Calculated properties

At the SevenNet-0+D3(BJ) (machine-learned potential) level, trigonal In₂AlN₃ [P3m1] (-1.5% axial strain in the [0001] direction) shows a strain-induced change in total energy of 2.566 meV atom⁻¹ and a stress along the uniaxial loading direction (positive for tension) of -3.910 GPa.
According to AM05, trigonal SrMg₂N₂ [P-3m1] ((0001) biaxial strain, ε∥ = +2%, ε⊥ = 0) has a strain-induced change in total energy of 7.924 meV atom⁻¹ and a ⟨σ∥⟩ (tension positive) of 4.406 GPa.
According to r2SCAN meta-GGA, Zn2Sn2As3Sb [C2] (-2.4% biaxial strain in the (001) plane, other dimensions held) has a strain-induced change in total energy of 13.92 meV atom⁻¹ and a ⟨σ∥⟩ (tension positive) of -3.667 GPa.
At the r2SCAN meta-GGA level, In2Ga2S5Se [C2] (-1.5% uniaxial strain along [100]) shows a strain-induced change in total energy of 1.273 meV atom⁻¹ and a stress along the uniaxial loading direction (positive for tension) of -1.334 GPa.
At the r2SCAN meta-GGA level, monoclinic Pb₃Sn₃SeS₅ [Cm] ((100) biaxial strain, ε∥ = +1.5%, ε⊥ = 0) shows a strain-induced change in total energy of 2.537 meV atom⁻¹ and a ⟨σ∥⟩ (tension positive) of 0.938 GPa.
At the MACE-MPA-0 (machine-learned potential) level, tetragonal In₂GaAl₂P₅ [I-4m2] (applied [110]–[001] shear of +0.75%) shows a strain-induced change in total energy of 0.203 meV atom⁻¹ and a shearing stress (τ) of 0.377 GPa.
According to bond-order (force field), wurtzite GaAs [P63mc] (-1.5% biaxial strain in the (11-20) plane) has a strain-induced change in total energy of 4.717 meV atom⁻¹ and a ⟨σ∥⟩ (tension positive) of -2.236 GPa.
At the OFR2 level, trigonal ScAlN₂ [P3m1] (+1% (11-20) biaxial strain) shows a strain-induced change in total energy of 1.729 meV atom⁻¹ and a ⟨σ∥⟩ (tension positive) of 2.531 GPa.
According to WC, scheelite scandium vanadate (-0.75% (001) biaxial strain) has a strain-induced change in total energy of 1.316 meV atom⁻¹ and a ⟨σ∥⟩ (tension positive) of -2.764 GPa.
According to r2SCAN meta-GGA, hexagonal Y₂CN₂O₂ [P6₃/mmc] (+1.5% axial strain in the [0001] direction) has a strain-induced change in total energy of 1.874 meV atom⁻¹ and a stress along the uniaxial loading direction (positive for tension) of 2.881 GPa.
At the vdW-DF3-opt1 level, Rb4SeTe [R-3m] (-3.6% biaxial strain in the (11-20) plane, other dimensions held) shows a strain-induced change in total energy of 13.60 meV atom⁻¹ and a ⟨σ∥⟩ (tension positive) of -1.428 GPa.
According to PET-OMat-S (machine-learned potential), tetragonal Mg₅SSe₄ [I4/mmm] (+0.75% (001) biaxial strain) has a strain-induced change in total energy of 0.922 meV atom⁻¹ and a ⟨σ∥⟩ (tension positive) of 0.955 GPa.